DFT results

Within r2SCAN, an O atom (neighbours Zn at 1.93 Å (which has 3 O), In at 2.07 Å (4 O), In at 2.10 Å (6 O); 2.83 Å from the defect) at an O vacancy holding one H (charge -1; as H on metal; the missing O was bonded to 3 In and 1 Zn; nearest metals In at 1.9 Å, Zn at 2.3 Å, In at 2.3 Å, In at 2.5 Å and In at 3.7 Å) in non-crystalline In–Ga–Zn oxide with [In]:[Ga]:[Zn] = 5:1:3 (remark: such values missed their lab check; a learned potential made the glass; it may ionize in a larger cell; metals trap two of the electrons, and in HSE06 such forms are almost never as stable as charge +1; the sign means little, as η is near 1) is found to have a NQCC C_Q for ¹⁷O of -3.64 MHz and an EFG asymmetry parameter η of 0.91.